DFT results

compound; symmetry; system; functional; remark; conduction band minimum below the vacuum level [eV]; expt.
orthorhombic InSbTe3; Pnma; atomically thin sheet, 3-layer slab; rVV10; -; 4.69; -
MgSnSi2O6; -; neutral O vacancy (next to 1 Mg and 2 Si) in a sheet, 30-atom cell; HSEsol; doubtful; 0.73; -
BiAlO3; Pcca; (001) surface, 4.9 Å film; WC; -; 2.53; -
trigonal Nb3VN4; P3m1; (11-20) slab, 4.7 Å slab; r²SCAN; -; 3.43; -
monoclinic ordered In0.8Al0.2N; Cm; (010) slab, 6.9 Å slab; LDA; -; 4.88; -
low cristobalite (SiO2); -; (001) slab, 10.6 Å slab; N12-SX; -; 3.57; SiO2 (amorphous): electron affinity 0.9 eV (298 K)
monoclinic KCaBrI2; P2_1/m; (010) slab, 9.2 Å slab; r2SCAN+D3(BJ); -; 1.91; -
monoclinic ZrPtSSe3; Pm; atomically thin sheet, 1 monolayer; MS1; doubtful; 4.60; -
monoclinic Ag2AuGaF6; C2/m; (010) slab, 8.5 Å slab; r2SCAN+D3(BJ)-ATM; -; 4.71; -
orthorhombic CaAg2SiSe4; I222; (100) slab, 3.5 Å slab; HISS; -; 3.37; -
RhPCl2; -; Te substituting for P in a sheet, 1 in 9; HSE03; doubtful; 5.25; -
ZrSeTe; -; atomically thin sheet; r²SCAN; -; 4.86; -
M-YTaO4; -; (110) slab, 4.7 Å slab; LDA; -; 2.27; -
rhombohedral NiF3; R-3; (11-20) slab, 4.8 Å slab; r²SCAN; -; 8.36; -
monoclinic V2CdBr6; C2/m; atomically thin sheet, 1 monolayer; r2SCAN+D3(BJ); not the ground state; 3.17; -
hexagonal YScCTe; P6_3mc; (11-20) slab, 5.5 Å slab; GGA-PBEsol; -; 3.66; -